Relaxed structures from a DFT study of gaseous AsMe2(OiPr); name: isopropoxydimethylarsine

They can include metastable forms and fragments. An ion may have rearranged or come apart. Learned potentials proposed many of the starting structures.

The neutral form of AsMe2(OiPr) (1 As, 5 C, 13 H and 1 O atoms, singlet), relaxed in ωB97X-D3(BJ):
20
pbc="F F F"
As -0.898 -0.203 1.265
C -2.589 -0.983 0.704
H -2.89 -0.559 -0.264
H -3.361 -0.768 1.459
H -2.479 -2.072 0.608
C -1.452 1.66 1.101
H -2.205 1.888 1.872
H -0.586 2.322 1.248
H -1.879 1.835 0.103
C 1.661 -1.078 -1.748
C 1.294 -0.569 -0.361
C 2.035 0.716 0.001
O -0.119 -0.36 -0.351
H 1.104 -1.999 -1.978
H 1.406 -0.322 -2.508
H 2.739 -1.292 -1.815
H 1.552 -1.347 0.385
H 3.126 0.566 -0.037
H 1.765 1.518 -0.704
H 1.776 1.046 1.02

The cation of AsMe2(OiPr) (1 As, 5 C, 13 H and 1 O atoms, charge +1, doublet), relaxed in ωB97X-D3(BJ):
20
pbc="F F F"
As -0.709 0.78 1.056
C -1.512 -0.875 1.61
H -2.154 -1.224 0.786
H -2.114 -0.674 2.508
H -0.735 -1.616 1.839
C -2.017 2.128 0.706
H -2.516 2.395 1.648
H -1.511 3.003 0.278
H -2.738 1.711 -0.013
C 1.271 -0.47 -2.226
C 0.911 -0.585 -0.758
C 2.11 -0.576 0.175
O 0.05 0.577 -0.466
H 0.368 -0.439 -2.852
H 1.865 0.438 -2.408
H 1.869 -1.344 -2.524
H 0.295 -1.485 -0.589
H 2.766 -1.428 -0.054
H 2.689 0.352 0.05
H 1.81 -0.667 1.233

The anion of AsMe2(OiPr) (1 As, 5 C, 13 H and 1 O atoms, charge -1, doublet), relaxed in ωB97X-D3(BJ):
20
pbc="F F F"
As -1.106 -0.401 1.708
C -2.683 -0.932 0.66
H -2.519 -0.608 -0.379
H -3.604 -0.482 1.066
H -2.784 -2.028 0.679
C -1.356 1.54 1.472
H -2.357 1.86 1.807
H -0.599 2.091 2.053
H -1.224 1.767 0.403
C 1.755 -1.188 -1.741
C 1.233 -0.505 -0.461
C 1.926 0.863 -0.278
O -0.133 -0.395 -0.486
H 1.279 -2.177 -1.851
H 1.483 -0.583 -2.624
H 2.854 -1.323 -1.731
H 1.578 -1.142 0.399
H 3.03 0.782 -0.252
H 1.639 1.537 -1.106
H 1.588 1.326 0.663

The neutral form of AsMe(OiPr) (1 As, 4 C, 10 H and 1 O atoms, doublet), relaxed in ωB97X-D3(BJ):
16
pbc="F F F"
As -1.394 1.324 0.722
C -3.014 0.261 0.886
H -3.801 0.869 1.358
H -3.351 -0.063 -0.109
H -2.82 -0.628 1.504
C 1.25 -0.443 -1.654
C 0.9 0.274 -0.358
C 1.754 -0.184 0.819
O -0.482 0.014 -0.081
H 0.613 -0.085 -2.477
H 2.304 -0.27 -1.923
H 1.092 -1.528 -1.54
H 1.044 1.363 -0.503
H 2.822 0.009 0.628
H 1.616 -1.263 0.989
H 1.465 0.35 1.738

The cation of AsMe(OiPr) (1 As, 4 C, 10 H and 1 O atoms, charge +1, singlet), relaxed in ωB97X-D3(BJ):
16
pbc="F F F"
As -0.574 1.053 1.334
C 0.287 2.745 1.454
H -0.346 3.466 0.903
H 1.293 2.717 1.015
H 0.306 3.067 2.508
C -0.759 -1.79 0.288
C 0.36 -1.002 -0.36
C 0.212 -0.809 -1.857
O 0.494 0.359 0.225
H -0.763 -2.806 -0.132
H -1.747 -1.346 0.08
H -0.624 -1.887 1.378
H 1.338 -1.449 -0.126
H -0.754 -0.338 -2.1
H 0.25 -1.791 -2.352
H 1.028 -0.19 -2.258

The anion of AsMe(OiPr) (1 As, 4 C, 10 H and 1 O atoms, charge -1, singlet), relaxed in ωB97X-D3(BJ):
16
pbc="F F F"
As -1.254 0.144 1.929
C -2.64 0.817 0.663
H -3.344 1.44 1.245
H -2.218 1.446 -0.139
H -3.21 -0.008 0.202
C 0.77 -0.774 -1.509
C 0.634 -0.112 -0.136
C 1.976 -0.062 0.6
O -0.32 -0.824 0.608
H -0.205 -0.778 -2.023
H 1.505 -0.247 -2.144
H 1.096 -1.822 -1.391
H 0.295 0.936 -0.285
H 2.732 0.521 0.042
H 2.359 -1.086 0.753
H 1.824 0.407 1.585
